| formula | system | functional | calculated E_gap [eV] |
|---|---|---|---|
| fluorite-type Sn2Pt | -2.4% (110) biaxial strain | SCAN | 0.00 |